With PET-OMAD-S+D3(BJ) (machine-learned potential), we obtain for Zn3Se2Te (space group P6_3mc) a formation enthalpy of -0.48 eV/atom. With PBE, we obtain for β-tin(IV) nitride a computed Eg (direct) of 0.338 eV. In the lab, Sn3N4 (γ, spinel, Fd-3m) shows a band gap of 1.6 eV (direct, approximate).